Calculated properties

We ran r²SCAN on HfMoZrCN2 in Cmcm (remark: doubtful: the cell and its end members may not have kept one structure) and found that its mixing energy relative to Hf2ZrCN2 and Mo2ZrCN2 in the I4/mmm structure is -8.034 meV per atom. When Hf3MoZr2C2N4 in Amm2 is calculated with r²SCAN (remark: doubtful: the cell and its end members may not have kept one structure), the mixing energy relative to Hf2ZrCN2 and Mo2ZrCN2 in the I4/mmm structure is -20.83 meV per atom.